{"compound": "SiZrO4", "space_group": "I-4m2, #119", "system": "tantalum incorporated on the zirconium sublattice (TaZr), under -3.6% of biaxial strain in the (001) plane (on the ordered crystal's own axes), 1 in 5", "method": "MACE-MPA-0 (machine-learned potential)", "ΔE_sub [eV]": 0.9}
{"compound": "Sc4AlN5", "space_group": "R-3m, #166", "system": "mercury incorporated on the aluminum sublattice (HgAl), 1 in 4", "method": "GGA-PBE", "remark": "doubtful: it includes the strain energy of another functional's geometry", "ΔE_sub [eV]": 6.9}
{"compound": "Si2CGe", "space_group": "R3m, #160", "system": "boron incorporated on the silicon sublattice (BSi) (3-fold site), 1 in 14", "method": "revPBE", "remark": "doubtful: it includes the strain energy of another functional's geometry", "ΔE_sub [eV]": 1.0}
{"compound": "GaAl2Sb3", "space_group": "Imm2, #44", "system": "selenium incorporated on the antimony sublattice (SeSb) (next to 2 Al and 2 Ga), 1 in 15", "method": "GGA-PBEsol", "ΔE_sub [eV]": 0.0}
{"compound": "CdZnTe2", "space_group": "R3m", "system": "Sb substituting for Te (next to 3 Cd and 1 Zn), 1 in 14", "method": "GGA-PBE", "ΔE_sub [eV]": 1.6}
{"compound": "WSiC2", "space_group": "R3m, #160", "system": "boron incorporated on the carbon sublattice (BC) (4-fold site), 1 in 14", "method": "GGA-PBE", "ΔE_sub [eV]": 0.5}
{"compound": "ZrTi3Si4", "space_group": "Cmc21, #36", "system": "aluminum incorporated on the silicon sublattice (AlSi) (site 3 of 3), 1 in 16", "method": "PET-OMat-S (machine-learned potential)", "ΔE_sub [eV]": 0.8}
{"compound": "ZrTaC2", "space_group": "R-3m, #166", "system": "phosphorus incorporated on the carbon sublattice (PC), 1 in 14", "method": "PET-OMAD-S (machine-learned potential)", "ΔE_sub [eV]": 1.0}
{"compound": "ZrTi4N5", "space_group": "C2/m, #12", "system": "molybdenum incorporated on the titanium sublattice (MoTi) (site 2 of 2), 1 in 12", "method": "PET-OMat-S (machine-learned potential)", "ΔE_sub [eV]": 2.8}
{"compound": "TaMoSe4", "space_group": "P-6m2, #187", "system": "phosphorus incorporated on the selenium sublattice (PSe) (next to 3 Ta), 1 in 16", "method": "PET-MAD-S 1.6 (machine-learned potential)", "remark": "doubtful: it includes the strain energy of another functional's geometry", "ΔE_sub [eV]": 1.1}
{"compound": "GaAl4PSb4", "space_group": "R3m", "system": "Pb substituting for Al (site 2 of 4), 1 in 16", "method": "vdW-DF-cx", "remark": "doubtful: it includes the strain energy of another functional's geometry", "ΔE_sub [eV]": 1.1}
{"compound": "Rh2Bi", "space_group": "Fm-3m", "system": "Al substituting for Bi, 1 in 8", "method": "r²SCAN", "ΔE_sub [eV]": -1.2}